| Formula | Space group | Functional | Result |
|---|---|---|---|
| cubic Laves phase HoPt2 | - | DFT-r2SCAN | elastic constant (C11) 265 GPa; elastic constant (C12) 143 GPa; elastic constant (C44) 99.8 GPa |
| grumiplucite (Bi2HgS4) | C2/m | r2SCAN+rVV10 | elastic constant (C46) -3.7 GPa |
| MgV4Ru5 | P4/mmm | DFT-r2SCAN | elastic constant (C11) 378 GPa; elastic constant (C12) 148 GPa; elastic constant (C13) 137 GPa; elastic constant (C33) 315 GPa; elastic constant (C44) 104 GPa; elastic constant (C66) 108 GPa |
| NbVO4 | P21/c | r2SCAN+U | elastic constant (C44) 80.7 GPa; elastic constant (C55) 64.9 GPa; elastic constant (C66) 98.1 GPa; elastic constant (C15) 6.4 GPa; elastic constant (C25) 10.6 GPa; elastic constant (C35) -8.6 GPa |
| C16H10BrNO2 | P-1 | r2SCAN+rVV10 | elastic constant (C45) -0.1 GPa; elastic constant (C46) -0.4 GPa; elastic constant (C56) -1.9 GPa |
| ordered Ba0.5Sr0.5Cu | P-6m2 | r2SCAN+rVV10 | elastic constant (C11) 48.7 GPa; elastic constant (C12) 18.8 GPa; elastic constant (C13) 10.5 GPa; elastic constant (C33) 30.6 GPa; elastic constant (C44) 4.8 GPa |
| CaLa5Mg6 | Cmmm | DFT-r2SCAN | elastic constant (C11) 68.1 GPa; elastic constant (C12) 0.5 GPa; elastic constant (C13) 26.4 GPa; elastic constant (C22) 62.0 GPa; elastic constant (C23) 28.7 GPa; elastic constant (C33) 41.9 GPa |
| Ba3GeN | C2/m | r2SCAN+rVV10 | elastic constant (C44) 10.1 GPa; elastic constant (C55) 7.3 GPa; elastic constant (C66) 2.4 GPa; elastic constant (C15) -11.4 GPa; elastic constant (C25) -0.7 GPa; elastic constant (C35) -5.2 GPa |
| ScMg3Ag2 | Pmc21 | DFT-r2SCAN | elastic constant (C11) 96.5 GPa; elastic constant (C12) 48.7 GPa; elastic constant (C13) 52.4 GPa; elastic constant (C22) 99.4 GPa; elastic constant (C23) 43.7 GPa; elastic constant (C33) 61.2 GPa |
| BaYBO4 | P21/m | DFT-r2SCAN | elastic constant (C46) -4.7 GPa |
| AlW3O8 | P-1 | r2SCAN+U | elastic constant (C44) 142 GPa; elastic constant (C55) 139 GPa; elastic constant (C66) 99.7 GPa; elastic constant (C14) -15.1 GPa; elastic constant (C15) 37.0 GPa; elastic constant (C16) -20.2 GPa |
| YFeCoSi2 | I-4m2 | DFT-r2SCAN | elastic constant (C11) 254 GPa; elastic constant (C12) 51.6 GPa; elastic constant (C13) 65.3 GPa; elastic constant (C33) 230 GPa; elastic constant (C44) 108 GPa; elastic constant (C66) 122 GPa |
| ZrNiIr2 | P4/mmm | DFT-r2SCAN | elastic constant (C11) 388 GPa; elastic constant (C12) 168 GPa; elastic constant (C13) 197 GPa; elastic constant (C33) 367 GPa; elastic constant (C44) 156 GPa; elastic constant (C66) 171 GPa |
| Zr2TiIn3 | Cmmm | DFT-r2SCAN | elastic constant (C44) 82.0 GPa; elastic constant (C55) 82.2 GPa; elastic constant (C66) 60.5 GPa |
| Ba2PtAg | P21/m | DFT-r2SCAN | elastic constant (C46) -0.7 GPa |
| Sr6RhRu2O12 | C2/m | DFT-r2SCAN | elastic constant (C46) 1.2 GPa |
| Sc3C2F | Immm | DFT-r2SCAN | elastic constant (C44) 109 GPa; elastic constant (C55) 82.9 GPa; elastic constant (C66) 122 GPa |
| Sn(NH3)2F4 | P21/c | r2SCAN+rVV10 | elastic constant (C46) -4.8 GPa |
| Al2SiO5 | Pnnm | DFT-r2SCAN | elastic constant (C11) 226 GPa; elastic constant (C12) 86.9 GPa; elastic constant (C13) 105 GPa; elastic constant (C22) 297 GPa; elastic constant (C23) 93.8 GPa; elastic constant (C33) 358 GPa |
| PtAg5 | Cm | DFT-r2SCAN | elastic constant (C11) 177 GPa; elastic constant (C12) 93.7 GPa; elastic constant (C13) 97.4 GPa; elastic constant (C22) 174 GPa; elastic constant (C23) 107 GPa; elastic constant (C33) 164 GPa |
| Hf6NS | R-3 | DFT-r2SCAN | elastic constant (C11) 243 GPa; elastic constant (C12) 89.5 GPa; elastic constant (C13) 91.2 GPa; elastic constant (C33) 213 GPa; elastic constant (C44) 75.6 GPa; elastic constant (C14) -18.7 GPa |
| Ni5(PO4)2(P2O7)2 | P21/c | r2SCAN+U | elastic constant (C44) 44.1 GPa; elastic constant (C55) 34.5 GPa; elastic constant (C66) 43.9 GPa; elastic constant (C15) 1.6 GPa; elastic constant (C25) 0.3 GPa; elastic constant (C35) -10.1 GPa |
| Li2TaO3 | Immm | DFT-r2SCAN | elastic constant (C11) 292 GPa; elastic constant (C12) 59.5 GPa; elastic constant (C13) 78.3 GPa; elastic constant (C22) 548 GPa; elastic constant (C23) 115 GPa; elastic constant (C33) 186 GPa |
| ScVAs | Pnma | DFT-r2SCAN | elastic constant (C11) 218 GPa; elastic constant (C12) 87.9 GPa; elastic constant (C13) 60.3 GPa; elastic constant (C22) 155 GPa; elastic constant (C23) 70.0 GPa; elastic constant (C33) 251 GPa |